DFT results

According to optB88-vdW//rev-vdW-DF2, CH₂CN* + O* → CHCN* + OH* on W(110) (remark: not checked against measurements) has a reaction energy (each species adsorbed separately) of 1.11 eV.
According to optB88-vdW//rev-vdW-DF2, the reaction Ru(acac)3* + O* → Ru(acac)2* + CH3C(O)2CHC(CH3)O* on Ru(10-11) (acac: acetylacetonate) (remark: this method puts whole depositions too far uphill; close to its periodic image, so may depend on the cell's size) has a reaction energy (each species adsorbed separately) of 0.30 eV.
At the r²SCAN+rVV10//rev-vdW-DF2 level, the reaction CH3C(O)NCH* → CH3C(O)NC* + H* on Cu(111) (remark: not checked against measurements) shows a reaction energy (each species adsorbed separately) of 0.04 eV.
At the RPBE//rev-vdW-DF2 level, the reaction CHCHO* → C2H2* + O* on Pt(111) (remark: not checked against measurements) shows a reaction energy (each species adsorbed separately) of 0.63 eV.
At the optB88-vdW//rev-vdW-DF2 level, the reaction MoO2Cl2* → MoO2Cl* + Cl* on Mo/Si-terminated tetragonal MoSi2(110) (remark: this method puts whole depositions too far uphill) shows a reaction energy (each species adsorbed separately) of 0.08 eV.
According to RPBE//r²SCAN+rVV10, the ligand transfer F* + SiCl4 → Cl* + SiFCl3, which hands Cl to a top Ga atom (originally bonded to 3 F and 2 O) on fluorinated β-Ga₂O₃ (010) surface with an F coverage of 11.6 nm⁻² (1.37 nm² supercell) (remark: not checked against measurements; the ligand ends on another atom; the surface is metastable, as it has a lower form) has a reaction energy (from the separated reactants to the separated products) of -0.67 eV.
At the r²SCAN+rVV10 level, the reaction [C6H6N]* + MoO2Cl2 → Cl* + [C6H6N]MoO2Cl* at a full inhibitor layer of aniline (bound by aniline → C6H6N* + H*; 4.5 per nm²) on clean (001) surface of C54-TiSi₂ (surface cell area 1.57 nm²) (remark: not checked against measurements; the slab has a lower form) shows a reaction energy (from the separated reactants to the adsorbed products) of -1.78 eV and a reaction energy (from the separated reactants to the separated products) of 1.43 eV.
According to RPBE//rev-vdW-DF2, H loss from adsorbed SiHN(C(CH₃)(NCH(CH₃)₂))(CH(CH₃)₂) to give SiN(C(CH₃)(NCH(CH₃)₂))(CH(CH₃)₂)* and H* on the Si termination of CoSi₂(111) (remark: not checked against measurements) has a reaction energy (each species adsorbed separately) of -0.89 eV.
At the r²SCAN+rVV10 level, the reaction [C4H10O3P]* + Mo(CO)6 → [C4H10O3P]Mo(CO)5* + CO at a full inhibitor layer of butylphosphonic acid (bound by BuPO3H2 + OH* → PC4H10O3* + H2O; 5.4 per nm²) on amorphous Al₂O₃ film surface with an areal OH density of 7.2/nm² (surface cell area 1.11 nm²) (remark: not checked against measurements; one patch of a glass that a learned potential made; the reference layer relaxed to a lower form; the slab has a lower form) shows a reaction energy (from the separated reactants to the separated products) of 1.42 eV.
According to rev-vdW-DF2, the reaction HCOOH* → HCOO* + H* on Mo(110) precovered with 2.7 CH2CHCH2 per nm² (1.12 nm² cell) (remark: not checked against measurements) has a reaction energy (each species adsorbed separately) of -1.47 eV.
According to r²SCAN+rVV10//rev-vdW-DF2, the reaction SiBr2I2* → SiBrI2* + Br* on Si-terminated TiSi(210) (axes b < c < a) (remark: not checked against measurements; an adsorbate has partly split) has a reaction energy (each species adsorbed separately) of -0.93 eV.
According to HSE06-D3(BJ)//r²SCAN+rVV10, the reaction O-[C3H9Si]* + Mo(NMe2)4 → O-Mo(NMe2)3* + [C3H9Si]NMe2 (Mo(NMe2)4 = tetrakis(dimethylamido)molybdenum) at a full inhibitor layer of (dimethylamino)trimethylsilane (bound by SiMe3(NMe2) + H* → SiC3H9* + C2H7N; 2.8 per nm²), less one molecule per cell, on amorphous SiO₂ film surface with an areal OH density of 4.1/nm² (surface cell area 1.45 nm²) (remark: not checked against measurements; one patch of a glass that a learned potential made; the slab has a lower form) has a reaction energy (from the separated reactants to the adsorbed products) of 1.33 eV.
According to r²SCAN+rVV10, the reaction O-H* + Ru(EtCp)2 → O-Ru(EtCp)* + EtCpH (Ru(EtCp)2 = bis(ethylcyclopentadienyl)ruthenium) at a full inhibitor layer of butanethiol (bound by BuSH + OH* → C4H9S* + H2O; 3.3 per nm²), less one molecule per cell, on amorphous HfO₂ film surface with an areal OH density of 6.7/nm² (surface cell area 1.19 nm²) (remark: not checked against measurements; one patch of a glass that a learned potential made) has a reaction energy (from the separated reactants to the adsorbed products) of 0.29 eV and a reaction energy (from the separated reactants to the separated products) of 1.99 eV.
At the r²SCAN+rVV10//rev-vdW-DF2 level, the surface reaction HCOOH_ads → CHOH_ads + O_ads on Rh(111) with 6.0 × 10¹⁴ cm⁻² of preadsorbed Cl (supercell area of 1.01 nm²) (remark: not checked against measurements; the slab's lower magnetic state isn't used) shows a reaction energy (each species adsorbed separately) of 0.84 eV.
According to rev-vdW-DF2, the elementary step CHNH₂* + * → CHNH* + H* on Ir(111) (remark: not checked against measurements) has a reaction energy (each species adsorbed separately) of 0.12 eV.
At the RPBE//rev-vdW-DF2 level, the Nb(CH₃)₃Cl₂* + H* -> Nb(CH₃)₂Cl₂* + CH₄* step on the Si-terminated NbSi₂(101̄2) slab (remark: this method puts whole depositions too far uphill; the surface itself rearranges) shows a reaction energy (each species adsorbed separately) of -1.60 eV.
According to r²SCAN+rVV10, the etch step *AuF2 + *F → AuF3(g) (the Au is an adatom, and takes F from the terrace) on Au(111) with 7.7 F per nm² on its terrace (1.16 nm² cell) (remark: not checked against measurements) has a reaction energy (to the separated products) of 2.35 eV, a reaction energy (to the adsorbed products, before desorption) of 0.35 eV, a desorption energy of the gaseous product of 2.00 eV, a reaction energy (to the adsorbed product in its lowest form found) of 0.15 eV and a desorption energy of the gaseous product (from its lowest adsorbed form found) of 2.19 eV.
At the optB88-vdW//r²SCAN+rVV10 level, the reaction MoO2Cl2 → MoO2Cl* + Cl* at a full inhibitor layer of ethanol (bound by EtOH → C2H5O* + ½ H2; 5.4 per nm²), less one molecule per cell, on clean Co(0001) surface (surface cell area 1.47 nm²) (remark: not checked against measurements; the reference layer relaxed to a lower form) shows a reaction energy (from the separated reactants to the adsorbed products) of -1.99 eV.
According to r²SCAN+rVV10//rev-vdW-DF2, the reaction Ni(CH2CHCH2)(Cp)* + H* → Ni(Cp)* + CH3CHCH2* on Al/Ni-terminated NiAl(110) (remark: this method puts whole depositions too far uphill) has a reaction energy (each species adsorbed separately) of -1.56 eV.
According to r²SCAN+rVV10, the reaction Si-C + H2O → Si-OH + H-C of one molecule with one Si-C bond in H-free amorphous silicon oxycarbide with 9 at.% C (Si₄₂C₁₀O₆₄ model) (local environment of one typical 1.87 Å bond: 2 O and 2 C around the attacked Si, 4 Si around the leaving C, whose remaining bonds make 101°, 105° and 127° with that bond) (remark: this method missed its lab check on reaction energies; the glass is a bond-switching model) has a reaction energy (from the free gas and the empty glass, negative if favourable) of 1.31 eV.
At the rev-vdW-DF2//r²SCAN+rVV10 level, the reaction O-H* + Ru(PhEt)(Et-chd) → O-Ru(Et-chd)(PhEt·H)* (Ru(PhEt)(Et-chd) = (1-ethyl-1,4-cyclohexadiene)(ethylbenzene)ruthenium) on Cu native-oxide surrogate, Cu₂O(100) with 5.6 bridging OH per square nanometer (surface cell area 1.43 nm²) (remark: not checked against measurements) shows a reaction energy (from the separated reactants to the adsorbed products) of 0.08 eV.
At the rev-vdW-DF2 on r²SCAN+rVV10 geometries level, the reaction B-N + H2 → B-H + H-N of one molecule with one B-N bond in amorphous SiBCN with 8 at.% H (Si₂₈B₂₄N₅₄C₈H₁₀ model) (at one 1.44 Å bond picked for a low product, with the attacked B bonded to 2 N and 1 C, and the leaving N to 1 H and 2 B at angles of 104° and 114° to the bond) (remark: the same calculation in r2SCAN+rVV10 missed its lab check on reaction energies; the glass is a bond-switching model; this glass's gap and easiest reactions may be those of defects) shows a reaction energy (from the free gas and the empty glass, negative if favourable) of -1.42 eV.
According to r²SCAN+rVV10, the reaction MoCl5 → MoCl4* + Cl* at a full inhibitor layer of acetic acid (bound by AcOH + OH* → C2H3O2* + H2O; 3.8 per nm²) on disordered RuO₂ layer on Ru(0001), with 3.8 OH per nm² (a model of ruthenium's native oxide) (surface cell area 1.57 nm²) (remark: not checked against measurements; its electronic state is in doubt; one patch of a glass that a learned potential made; other bonds change too) has a reaction energy (from the separated reactants to the adsorbed products) of -2.12 eV.
At the r²SCAN+rVV10//rev-vdW-DF2 level, the reaction SiF3N(CH3)2* → N(CH3)2* + SiF3* on Ni-terminated δ-Ni2Si(100) (axes b < a < c) (remark: not checked against measurements) shows a reaction energy (each species adsorbed separately) of -0.08 eV.
At the optB88-vdW//rev-vdW-DF2 level, the dissociation of adsorbed COH into adsorbed CO and H on the Al/Rh-terminated RhAl(110) surface (remark: not checked against measurements) shows a reaction energy (each species adsorbed separately) of -1.55 eV.
At the PBE0-D3(BJ) on r²SCAN+rVV10 geometries level, the reaction Si-N + H2O → Si-OH + H-N of one molecule with one Si-N bond in hydrogenated amorphous silicon carbonitride (SiCN:H) with 21% H (modelled as Si46N32C26H28) (lowest found in a search over such bonds) (remark: the same calculation in r2SCAN+rVV10 missed its lab check on reaction energies; the glass is a bond-switching model; this glass's gap and easiest reactions may be those of defects) shows a reaction energy (from the free gas and the empty glass, negative if favourable) of -1.73 eV.
At the PBE0-D3(BJ) on r²SCAN+rVV10 geometries level, the reaction Sn-O + HF → Sn-F + H-O of one molecule with one Sn-O bond in vitreous SnO₂ (at one Sn–O–Sn linkage of 142°, 1.97 Å breaking bond selected for a low-energy final state, target Sn bonded to 5 O, leaving O to 2 Sn) (remark: the same calculation in r2SCAN+rVV10 missed its lab check on reaction energies; a learned potential made the glass; other bonds change too; the search is unsure in glasses with a metal; the molecule splits at another bond first; the attacked bond doesn't fully break) shows a reaction energy (from the free gas and the empty glass, negative if favourable) of -1.78 eV.
According to rev-vdW-DF2//r²SCAN+rVV10, the reaction [C2H3O2]* + Mo(C6H6)2 → [C2H3O2]Mo(C6H6)* + C6H6 at a full inhibitor layer of acetic acid (bound by AcOH + NH2* → C2H3O2* + NH3; 4.3 per nm²) on amorphous Si₃N₄ with 4.3×10¹⁴ cm⁻² NH₂ and 4.3×10¹⁴ cm⁻² NH (surface cell area 1.16 nm²) (remark: not checked against measurements; a structure isn't fully relaxed; its edge-sharing tetrahedra may be unusually reactive; one patch of a glass that a learned potential made; the slab has a lower form) has a reaction energy (from the separated reactants to the adsorbed products) of 0.05 eV and a reaction energy (from the separated reactants to the separated products) of 1.38 eV.
At the optB88-vdW//r²SCAN+rVV10 level, the reaction Cl* + AsH3 → AsH2* + HCl on Si(100)-(2×1), with one Cl on each dimer atom (1.18 nm² cell) (remark: not checked against measurements; the gaseous product is hardly bound there) shows a reaction energy (from the separated reactants to the adsorbed products) of 0.46 eV.
At the RPBE//r²SCAN+rVV10 level, the reaction HfCl4 → HfCl3* + Cl* on bare TiN(100) (1.16 nm² cell) (remark: not checked against measurements) shows a reaction energy (from the separated reactants to the adsorbed products) of -0.09 eV.
According to RPBE//rev-vdW-DF2, surface decomposition of SiH₂I* to SiHI* + H* on the Si termination of NiSi₂(111) (remark: not checked against measurements) has a reaction energy (each species adsorbed separately) of 0.12 eV.
At the rev-vdW-DF2 level, the reaction AlClF* → AlF* + Cl* on Al-terminated Al3Ti(110) (remark: this method puts whole depositions too far uphill) shows a reaction energy (each species adsorbed separately) of 0.45 eV.